DFT results

r2SCAN ΔSCF on HSE06 geometries predicts that a Si atom (bonded to 4 Si at 2.33 to 2.35 Å; 3.1 Å from the defect's centre; 6.5 Å into the Si from the interface) at interstitial H (charge +1; 7.3 Å into the Si from the interface) in a stack of SiO2 on Si(001) (model 2) (remark: atoms' shifts narrowly missed their lab check; one small model of the interface; the frozen core made Si's shifts 12% too large in test molecules) has a ΔBE(Si 2p) vs. the interior mean of defect-free Si of 0.36 eV.
HSE06 ΔSCF on r2SCAN geometries gives a substitutional Ge atom adjacent to a substitutional In atom in silicon (charge -1, atom: Si with 3 Si at 2.33 Å and 1 In at 2.51 Å, 2.5 Å from the defect) (remark: such values missed their lab check; one k-point can split like atoms by about 0.3 eV; the frozen core may make Si's shifts 10 to 20% too large) a Si 2p binding energy shift with respect to the pristine bulk of -0.85 eV.
HSE06 ΔSCF gives a Si atom (bonded to 3 O at 1.71 to 1.84 Å; 0.0 Å from the defect's centre; 4.7 Å into the amorphous SiO2 from the interface at the Si face (0001) of 4H-SiC) at a Si dangling bond (backed by three O) (charge -1; 4.7 Å into the amorphous SiO2 from the interface at the Si face (0001) of 4H-SiC) in a stack of SiO2 on the polar faces of 4H-SiC (remark: atoms' shifts narrowly missed their lab check; one small model of the interface; the frozen core made Si's shifts 12% too large in test molecules; includes this model's interface dipole) a ΔEB(Si 2p) relative to the mean EB inside the 4H-SiC without the defect of -1.19 eV.